First-principles data

Calculations on Pb5SnS6 (C2/m) with HSE yield an avg. distance from Pb to its 6 NNs of 2.980 angstrom.

Calculations on Ba2PbSrO4 (Cmmm) with HSE yield an avg. distance from Pb to its 6 NNs of 2.726 angstrom.

Calculations on SnPb3S3Se (Cm) with GGA-PBEsol yield an avg. distance from Pb to its 6 NNs of 2.973 angstrom and an avg. distance from Sn to its 6 NNs of 2.904 angstrom.

Calculations on SnPbW2S8 (P1) with rVV10 yield an avg. distance from Pb to its 6 NNs of 2.887 angstrom.

With r²SCAN, we obtain for Cd3PbSn2Se4Te2 (C2) an avg. distance from Pb to its 6 NNs of 3.108 angstrom and an avg. distance from Cd to its 6 NNs of 2.968 angstrom.

With r²SCAN, we obtain for Pb5SeTe4 (C2/m) an avg. distance from Pb to its 6 NNs of 3.233 angstrom.

With r²SCAN, we obtain for PbSnSSe (P2/m) an avg. distance from Pb to its 6 NNs of 3.034 angstrom.